PBEsol gives HfNiSi (F-43m) (+3% biaxial strain in the (001) plane, other dimensions held) (remark: doubtful) a low-frequency dielectric constant of 25.4.